Calculated properties

RPBE run on a single Pt adatom on Al(100) (remark: the same calculation in r2SCAN+rVV10 missed its lab check on barriers; the adatom is partly embedded, or the surface buckles under it) finished: hopping diffusion barrier E_hop along the lowest-barrier direction = 1.961 eV
r2SCAN+rVV10 run on one Pt adatom on monolayer WS2 stretched biaxially by 1.5% (remark: this method missed its lab check on barriers) finished: hopping diffusion barrier E_hop along the lowest-barrier direction = 0.643 eV
r2SCAN+rVV10 run on isolated B adatom on Au(100) (remark: this method missed its lab check on barriers; the saddle lies beneath the surface) finished: hopping diffusion barrier E_hop along the lowest-barrier direction = 0.831 eV
r2SCAN+rVV10 run on isolated Zn adatom on F-covered Si(111) (F bound 1:1 to the top-layer Si atoms) (remark: this method missed its lab check on barriers; an idealized termination) finished: hopping diffusion barrier E_hop along the lowest-barrier direction = 0.014 eV
PBEsol run on a single Ag adatom on W(110) under 1.5% of biaxial tension (remark: not checked against measurements) finished: hopping diffusion barrier E_hop along the lowest-barrier direction = 0.227 eV